Computed values

compound & space group & functional & maximum atomic magnetic moment μ$_{max}$ [μB] & saturation magnetisation μ_0M_s [T] & energy by which FM order is favored over the best competing order [meV per magnetic atom] \\
\hline
tetragonal Ni$_2$MgO$_3$ & P4/mmm, #123 & HSE & 1.68 & 0.00 & -114 \\